Computed values

dissociation of adsorbed MoF6 into adsorbed MoF5 and F on H-precovered Mo(110) (10.7 H atoms per nm²), in-plane cell area 1.12 nm² | RPBE//rev-vdW-DF2 (remark: a bond is so stretched that an adsorbate may be little more than its pieces; an adsorbed state may be short-lived; a ligand has nearly left the adsorbed molecule; the barrier may be too low, as DFT didn't follow the whole path; no saddle was found on the path; the top lies below the separated reactants or products) | energy of the proposed path's top above the adsorbed reactant: -0.01 eV